Computed values

Cl-modified Mo(100) (20.2 Cl nm⁻² added to the bare surface), recoil ejection of Cl from the surface, Cl atom 2.27 Å below the topmost atom, with 1 Cl-Mo bond to the surface, 5.484 eV recoil along the outward surface normal, 0.79 nm² cell, 0 K, single trajectory; r2SCAN molecular dynamics; kinetic energy of Cl along the surface normal at t = 80.87 fs: 2.16 eV; kinetic energy of Cl along the surface normal at t = 96.6 fs: 1.75 eV; kinetic energy of Cl along the surface normal at t = 113.69 fs: 1.42 eV; kinetic energy of Cl along the surface normal at t = 132.02 fs: 1.20 eV; kinetic energy of Cl along the surface normal at t = 151.3 fs: 1.07 eV